DFT results

| crystal | system | theory | remark | result |
|---|---|---|---|---|
| F_i in amorphous InGaZnO4 generated with a cooling rate of 3 K/ps | at a site where it rests at charge -1 as a fluoride ion, with F bonded to Ga at 1.94 Å, In at 2.17 Å, Fermi level at the conduction band minimum, against ½F2 | DFT-r2SCAN | a learned potential made the glass; not checked against measurements; one site in one model; includes a lasting rearrangement of the glass | ΔE_f (charge -1) -3.12 eV |
| CH3CH2O* on Cl-precovered Rh(111), 6.0 Cl nm⁻² | 1.01 nm² cell | rev-vdW-DF2 | this method missed its lab check on clean surfaces | formation energy w.r.t. CH4(g) + H2O(g) + H2(g) 1.57 eV; change in adsorbate binding energy from the clean surface (positive = weakened, negative = strengthened) 0.38 eV |
| Ti(NH2)F adsorbed on N/Ti-terminated TiN(100) | - | optB88-vdW//rev-vdW-DF2 | the same calculation in rev-vdW-DF2 missed its lab check | formation energy taking Ti(s), HF(g), NH3(g) and H2(g) as the reference states -3.08 eV |
| SiH adsorbed on Co(0001) | - | optB88-vdW//rev-vdW-DF2 | the same calculation in rev-vdW-DF2 missed its lab check | formation energy relative to SiH4(g) and H2(g) -0.88 eV |